Calculated properties

diffusion of boron via Si⁰–Si²⁺–O in Si(001)/SiO2 interface model B (entry 72, d(Si–Si) = 2.32 Å, ∠Si–O–Si = 174°) by PET-MAD (a learned potential) → energy difference for the hop (final minus initial) -0.158 eV, migration energy barrier 0.799 eV
O diffusion at the SiO2/Si(001) interface via Si²⁺-Si³⁺-O (model B, entry 15: d(Si-Si) = 2.32 Å, ∠Si-O-Si = 138°) by r2SCAN (VASP, on a learned potential's structure) → energy difference for the hop (final minus initial) 6.95 eV, migration energy barrier 7.39 eV
N jump between two O neighbors of Si⁴⁺ in amorphous SiO2 (structure A, around site 79, Si-O-Si = 137° and 138°) by HSE06 (CP2K, on relaxed structures) → energy difference for the hop (final minus initial) -0.130 eV, migration energy barrier 1.77 eV
germanium diffusing by the Si(0)-Si(III)-O route at the boundary between (110)-oriented silicon and SiO2 (model D, entry 6, 2.37 Å Si-Si bond, 125° Si-O-Si angle) by PET-MAD (a learned potential) → energy difference for the hop (final minus initial) 0.515 eV, migration energy barrier 0.984 eV
Pt hopping along Si⁴⁺-O-Si⁴⁺ in amorphous SiO2, model A (across 24: Si-O-Si 137°) with charge +1 by PET-MAD (a learned potential) → energy difference for the hop (final minus initial) -0.158 eV, migration energy barrier 0.692 eV
Si atom hopping along the Si(III)–O–Si(IV) linkage at the interface between Si(110) and SiO2 (structure D, -3.0% strain, crossing 7 with a 127° Si–O–Si angle) by r2SCAN (CP2K, relaxed) → energy difference for the hop (final minus initial) -0.564 eV, migration energy barrier 0 eV
sulfur diffusing across site 1 along the 123° Si³⁺-O-Si⁴⁺ bridge at the SiO2/Si(110) interface (model C) strained by -0.1% by PET-MAD (a learned potential) → energy difference for the hop (final minus initial) -0.0541 eV, migration energy barrier 0.793 eV
B hopping along Si²⁺-N(for O)-Si⁴⁺ at a Si(001)/SiO2 interface, model A (across 22: Si-O-Si 148°) at +5.0% strain by PET-MAD (a learned potential) → energy difference for the hop (final minus initial) 0.097 eV, migration energy barrier 1.61 eV
B hopping along Si²⁺-Si²⁺-CH2(for O) at a Si(110)/SiO2 interface, model A (entry 42: Si-Si 2.34 Å, Si-O-Si 145°) at -2.6% strain by PET-MAD (a learned potential) → energy difference for the hop (final minus initial) 0.785 eV, migration energy barrier 1.16 eV
migration of arsenic via Si⁰–Si³⁺–CH2, with oxygen replaced by CH2, in Si(110)/SiO2 interface model A (entry 19: d(Si–Si) = 2.37 Å, ∠Si–O–Si = 139°) at a strain of +4.4% by PET-MAD (a learned potential) → energy difference for the hop (final minus initial) 1.88 eV, migration energy barrier 2.05 eV
N diffusion hop along the C–O–Si⁴⁺ path with C on one Si⁴⁺ site in a-SiO2 (model A, across 24, ∠Si–O–Si = 137°) by PET-MAD (a learned potential) → energy difference for the hop (final minus initial) 0.698 eV, migration energy barrier 0.903 eV
migration of fluorine via Si⁰–Si³⁺–O in model H of the thick SiO2/Si(001) interface (entry 22: d(Si–Si) = 2.42 Å, ∠Si–O–Si = 142°) by r2SCAN (CP2K, on a learned potential's structure) → energy difference for the hop (final minus initial) -0.339 eV, migration energy barrier 2.04 eV
H diffusion hop along the P_O–Si⁴⁺–O path in a-SiO2 (model E, around site 31, ∠Si–O–Si = 120° and 120°) by r2SCAN (CP2K, on a learned potential's structure) → energy difference for the hop (final minus initial) 2.33 eV, migration energy barrier 2.58 eV
oxygen jump along the Si²⁺–O–Si⁴⁺ bridge (across 30, Si–O–Si angle of 160°) with the bridging oxygen replaced by CH2 at the +7.0% strained SiO2/Si(001) interface (model B) by PET-MAD (a learned potential) → energy difference for the hop (final minus initial) -0.692 eV, migration energy barrier 2.18 eV
+4.4%-strained Si(110)/SiO2 interface model A with P migrating across site 19 on the Si³⁺–O–Si⁴⁺ path (θ(Si–O–Si) = 143°) by r2SCAN (VASP, relaxed) → energy difference for the hop (final minus initial) 0.0757 eV, migration energy barrier 1.07 eV
C hopping along O-Si⁴⁺-O in amorphous SiO2, model A (around 2: Si-O-Si 119° and 171°) at +0.2% strain by PET-MAD (a learned potential) → energy difference for the hop (final minus initial) 0.00958 eV, migration energy barrier 2.67 eV
Se diffusion hop along the Al–O–Si⁴⁺ path with Al on one Si⁴⁺ site in a-SiO2 (model B, across 2, ∠Si–O–Si = 117°) by PET-MAD (a learned potential) → energy difference for the hop (final minus initial) 1.26 eV, migration energy barrier 1.41 eV
Cu diffusion via the O-Si⁴⁺-O path in a-SiO2 with net charge +1 (model B, site 70, Si-O-Si bond angles of 132° and 141°) by PET-MAD (a learned potential) → energy difference for the hop (final minus initial) -2.97 eV, migration energy barrier 0.0961 eV
Ge hopping along O-C(for Si⁴⁺)-O at a Si(110)/SiO2 interface, model A (around 12: Si-O-Si 131° and 129°) at +4.0% strain by PET-MAD (a learned potential) → energy difference for the hop (final minus initial) 0.0909 eV, migration energy barrier 1.68 eV
Si(111)/SiO2 interfacial Zn jump (path Si⁰-Si³⁺-O, model E, entry no. 33, r(Si-Si) = 2.43 Å, θ(Si-O-Si) = 131°) by PET-MAD (a learned potential) → energy difference for the hop (final minus initial) 1.83 eV, migration energy barrier 2.53 eV
single thallium atom migrating along the O–Si⁴⁺–O linkage around site 30 (Si–O–Si angles 161° and 154°) at the model A Si(001)–SiO2 interface subjected to +5.0% strain by HSE06 → energy difference for the hop (final minus initial) 0.0449 eV, migration energy barrier 0.312 eV
N hopping along Ge(for Si²⁺)-B(for O)-Si⁴⁺ at a Si(001)/SiO2 interface, model B (across 26: Si-O-Si 153°) at +7.7% strain by HSE06 (CP2K, on relaxed structures) → energy difference for the hop (final minus initial) -0.780 eV, migration energy barrier 1.98 eV